Simulation summary

orthorhombic NdSb2 (Cmce) by r2SCAN+rVV10 => compression modulus 63 GPa